Formula  Case  Theory  Remark  Fermi level position above the GaAs VBM where the stable charge state changes between +2 and +1 [eV]  Thermodynamic transition level (+2/+1), energy below the conduction band edge of GaAs [eV]  Defect level (+2/+1) above EV of a-HfO2 [eV]  Ec − E(+2/+1), amorphous HfO2 [eV]  Fermi level position above the GaAs VBM where the stable charge state changes between +2 and 0 [eV]  Thermodynamic transition level (+2/0), energy below the conduction band edge of GaAs [eV]
an O vacancy near the interface of HfO2 on Ga-terminated GaAs(001)  3.5 Å into the amorphous HfO2 from interface 2, the lower cation-terminated (001) face of GaAs against HfO2, at a site bonded to 2 Hf  HSE06 hybrid DFT  one site in one model; one charge is only metastable; includes a wider rearrangement of the stack; the defect moves or rebonds away from this site; a lower structure may be missing; this method missed its lab check  2.53  -1.28  4.70  0.85  2.28  -1.03